Calculated properties

[DFT (r2SCAN)] V_O near the interface of SiO2 on Si0.75Ge0.25(001), Si0.75Ge0.25 lattice-matched in plane to Si, 2.0 Å into the amorphous SiO2 from interface 1, total charge 0, reaction: Si-Si + NH3 → Si-NH2 + H-Si (remark: one path at one site in one model; an end point may not be fully relaxed; may include a change elsewhere in the stack; the path dips below its end; not checked against measurements): reaction energy (final less initial state) = -0.15 eV
[r2SCAN+rVV10] Ge(110) with a full H monolayer, one per outermost Ge, plus 0.7 adsorbed O per nm², A = 1.36 nm² per surface cell: mean Bader charge before the modification (surface Ge bonded to 1 O of the added atoms) = 0.31 e, mean Bader charge after the modification (surface Ge bonded to 1 O of the added atoms) = 0.65 e, mean length of the intact back bonds to Ge before the modification (surface Ge bonded to 1 O of the added atoms) = 2.433 Å, mean length of the intact back bonds to Ge after the modification (surface Ge bonded to 1 O of the added atoms) = 2.439 Å
[PBE0-D3(BJ) on r2SCAN+rVV10 geometries] amorphous silicon oxycarbide with 9% C and no H (modelled as Si42C10O64), reaction Si-C + HCl → Si-Cl + H-C of one molecule with one Si-C bond, at one 1.88 Å bond picked for a low transition state, with the attacked Si bonded to 2 O and 2 C, and the leaving C to 4 Si at angles of 87°, 109° and 139° to the bond (remark: the glass is a bond-switching model): computed gap of the cell at Γ (before the molecule comes) = 6.84 eV, computed gap of the cell at Γ (with the molecule beside it, before it reacts) = 6.84 eV, computed gap of the cell at Γ (at the transition state) = 5.76 eV, computed gap of the cell at Γ (in the product) = 6.93 eV
[RPBE//r2SCAN+rVV10] Ru(10-10) with a terrace F density of 1.1 per nm², etch step *RuF3 + *F → RuF4(g) (the Ru is an adatom, and takes F from the terrace), A = 0.92 nm² per surface cell (remark: not checked against measurements; a higher saddle may lie on the way; its electronic state is in doubt; r2SCAN+rVV10's magnetism here may be an artefact; the open-shell product is less sure): overall barrier (largest rise from any state to a later one, desorption included) = 3.74 eV
[HSE06 ΔSCF on r2SCAN geometries] amorphous InGaZnO_x (In/Ga/Zn molar ratio 3/1/1), In atom (with a share of the trapped electrons; neighbours O at 2.15, 2.18, 2.23, 2.53 and 2.65 Å; nearest metal Zn at 3.13 Å; 1.75 Å from the defect) at an O vacancy (charge 0; the missing O was bonded to 2 In and 2 Zn; nearest metals In at 1.6 Å, In at 1.8 Å, Zn at 2.3 Å, Zn at 2.5 Å and Zn at 3.2 Å) (remark: not checked against measurements; a learned potential made the glass; includes a lasting rearrangement of the glass): core-level In 3d binding-energy shift (relative to its element's mean in the defect-free film) = -0.11 eV
[DFT (LDA)] bilayer of PtSSe (S-Pt-Se from the bottom) sliding from AbC AbC to AbC BcA stacking, sites labeled bottom to top, uppercase for anions and lowercase for cations (remark: not checked against measurements; the LDA lacks long-range dispersion): interlayer binding energy (in AbC AbC stacking) = 20.99 meV/Å²
[a mean-field microkinetic model on RPBE//rev-vdW-DF2 (worse than guessing on published processes)] thermal ALD process for CoSi2 with Co2(CO)8 as the first precursor and SiH2Cl2 as the second reactant on Co- and Si-co-terminated CoSi2(110), doses: 10 Pa for 2 s then 100 Pa for 10 s, with 5 s purges (remark: this model missed its lab check; growth from the precursor alone may be false; the model has no sink for the precursor's carbon, so any that stays limits growth; some by-products' volatility is assumed; saturation is unsure, as dense layers rebuild the surface; unlimited, CVD-like growth from an endless supply of gas, off the film's composition, with solid C favoured): net Co growth per cycle (400 °C) = 0.77 atoms/nm², net Si growth per cycle (400 °C) = 0.17 atoms/nm²
[DFT-PBEsol] Ni_5 adsorbed on TMS-functionalized α-cristobalite SiO2(101) (2.4 O-TMS and 2.4 OH groups per nm²), most favorable adsorption geometry found, cluster unreacted with the surface (remark: the same calculation in r2SCAN+rVV10 missed its lab check; may include a change of the surface itself; an atom lies within the surface; includes the cost of raising sunken adatoms to the surface; rests on an intact structure that is metastable against reacting with the surface): binding energy per atom against isolated adatoms (positive if bound) = 0.78 eV, energy to detach one atom as an isolated adatom = 1.17 eV
[rev-vdW-DF2] Pt(111) with no preadsorbed species, band of the antisymmetric Ru-O stretch of O bonded to Pt and Ru (one mode per cell) at the reacting site after the step RuO4 → RuO3* + O*, A_cell = 1.1 nm² (remark: not checked against measurements; the product may have lower forms): infrared intensity (per cell, field normal to the surface) = 0.0 km/mol
[hybrid DFT (HSE06)] Hf1 O4 Zr1 [Pc], Mn_{Hf} center, polar orthorhombic phase, Hf and Zr in alternate (001) planes, charge +1, spin 2, about C1 symmetry, nucleus: Zr with 7 O at 2.02 to 2.33 Å, 3.28 Å from the atom with the most spin (remark: hardly checked against measurements for such a metal; a state with opposed spins is lower; the ground state is unsure; the isotropic part is numerically unsure by about 3 MHz; the isotropic part lacks core polarization): principal ⁹¹Zr hyperfine value (smallest in size) = -2.92 MHz, principal ⁹¹Zr hyperfine value (middle in size) = -3.08 MHz, principal ⁹¹Zr hyperfine value (largest in size) = -4.26 MHz
[hybrid DFT (HSE06)] Al vacancy near the heterointerface of Al0.25Ga0.75N grown pseudomorphically on GaN(0001), 1.6 Å into Al0.25Ga0.75N off interface 1, where GaN presents its Ga face (0001) to Al0.25Ga0.75N, 4×N coordination (remark: one site in one model; shallow levels aren't counted; the defect moves or rebonds away from this site): stable charge with the Fermi level at the VBM of GaN = 4 e, stable charge with the Fermi level at the CBM of GaN = -3 e
[rev-vdW-DF2] the reaction (CH3)2NNH2* → CH3N(CH2)NH2* + H* on Mo(110) precovered with 2.7 CH2CHCH2 per nm², 1.12 nm² cell (remark: this method missed its lab check on clean surfaces' barriers): activation barrier from the adsorbed reactant = 0.41 eV, energy of the transition state less that on the clean surface, both relative to the gas = 0.70 eV
[HISS + transition-state theory with a kT/h prefactor] Si dangling bond back-bonded to three Si atoms near the Al2O3/Si(001) interface, 0.9 Å into the Si from interface 1, the upper (001) face of Si against Al2O3, total charge +1, reaction: Si-H → bare Si + H in a nearby bond (remark: one path at one site in one model; the products have a lower arrangement; the same calculation in HSE06 missed its lab check): log10 of the zero-point-corrected reverse rate per second (at 125 °C) = 6.2, log10 of the zero-point-corrected reverse rate per second (at 400 °C) = 9.2
[HSE06 ΔSCF on r2SCAN+rVV10 geometries] hydroxylated (111) surface of bixbyite-type In2O3 with a bridging OH coverage of 3.4 nm⁻², C atom (in C4H10Ga; bonded to 2 H, C and Ga; C-C 1.53 Å, C-Ga 1.98 Å) of the adsorbed product of the step O-H* + GaEt3 → O-GaEt2* + C2H6, at a coverage of 0.56/nm² (remark: not checked against measurements; the product may have lower forms): core-level C 1s binding-energy shift (relative to C bonded to 2 H, C and Ga in gaseous GaEt3) = -1.21 eV
[DFT (r2SCAN)] amorphous InGaZnO_x (In/Ga/Zn molar ratio 1/4/1), O atom (bonded to 2 Ga and 1 Zn; 3.89 Å from the defect) at an O vacancy (charge +2; the missing O was bonded to 2 Ga and 1 Zn; nearest metals Ga at 2.3 Å, Zn at 2.4 Å, Ga at 2.6 Å, Ga at 3.5 Å and Ga at 3.6 Å) (remark: not checked against measurements; a learned potential made the glass; without the cell's charged background, about 0.2 eV higher per unit of positive charge; with the core hole its sign may differ): initial-state O 1s binding-energy shift (relative to its element's mean in the defect-free film) = -0.14 eV, initial-state O 1s binding-energy shift (relative to the same atom without the defect) = 0.01 eV
[hybrid DFT (HSE06)] wurtzite ZnO [P6_3mc], S_{O}-S_{O}, charge +1, spin 1/2, about Cs symmetry, nucleus: Zn with 3 O at 1.94 to 1.95 Å and 1 S at 2.29 Å, 2.29 Å from the atom with the most spin, mean of 2 alike (remark: this charge is never the stable one): quadrupole coupling eQVzz/h of ⁶⁷Zn = 18.7 MHz, field-gradient asymmetry η = 0.10, net spin on the atom (in its Voronoi cell) = 0.002 electrons, net s spin on the atom (in its PAW sphere) = -0.001 electrons, net p spin on the atom (in its PAW sphere) = -0.002 electrons, net d spin on the atom (in its PAW sphere) = 0.004 electrons
[PBEsol on HSE06 geometries] diamond cubic Si, Ge_{Si}-Cu_{i}, charge 0, spin 1/2, about C2v symmetry, nucleus: Si with 3 Si at 2.35 to 2.38 Å, 1 Ge at 2.44 Å and 1 Cu at 2.45 Å, 2.45 Å from the atom with the most spin, mean of 2 alike (remark: probably depends on the cell's size): net spin on the atom (in its Voronoi cell) = 0.015 electrons
[r2SCAN+rVV10] rearranged form of bare C54-TiSi2(001), after adsorbing 5.1 I per nm², reaction I(g) → I(surface), 1.57 nm² cell (remark: not checked against measurements; a rebuilt layer, which a real surface needn't reach): mean reaction energy (from zero up to this coverage) = -3.14 eV
[r2SCAN+rVV10//rev-vdW-DF2] dissociation of adsorbed H2 into 2 adsorbed H on Al-terminated Al3Ta(110) precovered with C at 10.0 atoms/nm², lateral cell area: 1.4 nm² (remark: the same calculation in rev-vdW-DF2 missed its lab check on clean surfaces' barriers; the surface itself rearranges; the layer rearranges into a lower form than its reference; counts from the reactant's rearranged layer; may include a further rebuilding of the surface; the products may have a lower form, or attract; a lower path may have been missed): reverse activation barrier from the separately adsorbed products = 1.33 eV
[CCSD(T)//ωB97X-D3(BJ)] gas-phase dissociative electron attachment e⁻ + Sn(vinyl)3 → Sn(vinyl)2 + C2H3⁻ (remark: not checked against measurements): thermochemical threshold energy at 0 K = 1.20 eV
[DFT (r2SCAN)] undercoordinated C site (three Si neighbors, one dangling bond) to which Cl has been added near the boundary between Al2O3 and 4H-SiC(0001), depth 1.1 Å in the 4H-SiC, Al2O3 on C-face (000-1), interface 2 (remark: one site in one model; a lower structure may be missing; the passivant doesn't stay bonded at the defect; the defect moves or rebonds away from this site; its depth differs with its charge; the same calculation in HSE06 missed its lab check): transition level above valence band of 4H-SiC (-1/-2) = 1.24 eV
[hybrid DFT (HSE06)] tetragonal PbTiO3 [P4mm], Au_{Pb} center, chemical potentials referenced to the elemental phases (remark: not checked against measurements): formation energy with Fermi level in mid gap = 3.58 eV, most stable charge with Fermi level in mid gap = -1 e, formation energy with Fermi level at valence band top (charge +1) = 2.51 eV, formation energy with Fermi level at valence band top (charge -1) = 5.13 eV
[DFT (r2SCAN)] Al1 C1 Ti2 [P6_3/mmc], F_{i} center, energetically preferred site, F with 3 Al and 2 Ti neighbors, referenced to F2 gas (remark: not checked against measurements): solution energy (without zero-point energy) = -3.21 eV, solution energy (with zero-point energy) = -3.21 eV
[harmonic transition-state theory on RPBE//rev-vdW-DF2] Si3H8* → SiH3SiH2SiH2* + H* on F-precovered, Si-terminated NbSi2(10-12) (16.3 F/nm²), lateral cell area: 1.53 nm² (remark: the surface itself rearranges; the layer rearranges into a lower form than its reference; it may split as it lands; the layer has a lower arrangement that the search missed; the barrier may be far too high, as the path may not begin at the reactant's lowest pose; counts from the reactant's rearranged layer; the top may be too high, as its layer is in a higher form than the reactant's; may include a further rebuilding of the surface; the reactant is unbound in this method, so this means little): log10 of the forward rate constant in s⁻¹ (200 °C) = -14.3, log10 of the forward rate constant in s⁻¹ (300 °C) = -9.6, log10 of the forward rate constant in s⁻¹ (400 °C) = -6.2
[DFT (r2SCAN)] monoclinic HfO2 [P21/c], F on O's site next to Ti on Hf's site, charge +1, on the O site with 3 Hf at 2.04 to 2.14 Å: Bader charge of O (one atom 3.0 Å from the defect's centre) = -1.31 e, Bader charge of O (one atom 3.1 Å from the defect's centre) = -1.29 e, Bader charge of Hf (one atom 3.2 Å from the defect's centre) = 2.67 e, Bader charge of O (one atom 3.2 Å from the defect's centre) = -1.29 e, Bader charge of O (one atom 3.3 Å from the defect's centre, the lower in value of 2 sorts there) = -1.35 e, Bader charge of O (one atom 3.3 Å from the defect's centre, the higher in value of 2 sorts there) = -1.29 e
[rev-vdW-DF2] elementary reaction ZrCl4(ads) + AlI3(ads) → AlClI3(ads) + ZrCl3(ads) on the Al-terminated (110) surface of ZrAl3 (D0_23) (remark: this method missed its lab check; a lower path, on which other bonds change too, may exist; a much lower path may exist; further bonds break past the saddle): activation barrier from the separately adsorbed reactants = 2.24 eV
[DFT (r2SCAN)] amorphous Ga-Zn mixed oxide with a molar Ga-to-Zn ratio of 2:1, Zn atom (bonded to 4 O; 3.47 Å from the defect) at an O vacancy holding one H (charge -1; as H on metal; the missing O was bonded to 3 Ga; nearest metals Ga at 1.2 Å, Ga at 1.8 Å, Ga at 2.8 Å, Ga at 2.9 Å and Zn at 3.5 Å) (remark: such values missed their lab check; a learned potential made the glass; metals trap two of the electrons): quadrupole coupling C_Q of ⁶⁷Zn = 24.9 MHz, field-gradient asymmetry η = 0.83
[r2SCAN+rVV10] fluorinated α-phase Al2O3(0001) with 10.2 F per square nanometre, top Al atom (originally bonded to 3 F and 3 O) carrying 2 OCH3 (the surface has 2 F fewer), restructured surface, 1.37 nm² supercell (remark: the surface has many rebuilt forms, and lower ones may exist): outward displacement of the Al atom = 0.06 Å
[PBEsol on HSE06 geometries] A-type La2O3, Ge_{La}-Y_{La}, charge 0, spin 1/2, about Cs symmetry, nucleus: La with 7 O at 2.37 to 2.83 Å, 3.87 Å from the atom with the most spin, mean of 2 alike (remark: this charge is never the stable one; the isotropic part lacks core polarization): isotropic ¹³⁹La hyperfine coupling a = 9.97 MHz, axial ¹³⁹La hyperfine coupling b (A∥ = a + 2b) = 1.38 MHz
[BEEF-vdW on rev-vdW-DF2 geometries] bare Rh(111), ordered monolayer of the thiol C10H5F17S (R-SH → RS* + ½ H2, R = 1H,1H,2H,2H-perfluorodecyl), 2.3 molecules per nm², 1 per cell (remark: this kind of calculation missed its lab check; such changes were mostly too negative): change in work function on coating = -0.09 eV
[PBEsol on HSE06 geometries] wurtzite AlN [P63mc], Be on Al's site next to Mg on Al's site, charge 0, spin 1, about C1 symmetry, nucleus: Al with 4 N at 1.87 to 1.92 Å, 3.79 Å from the atom with the most spin: quadrupole coupling eQVzz/h of ²⁷Al = 4.32 MHz, net spin on the atom (in its Voronoi cell) = 0.003 electrons
[HSE06-D3(BJ)//r2SCAN+rVV10] FeCl2(10-14), reaction Fe(py)* + pyridine(g) → Fe(py)2* (py = pyridine) at a top Fe atom (originally bonded to 5 Cl), 1.50 nm² cell (remark: not checked against measurements): reaction energy of the ligand's uptake = -0.42 eV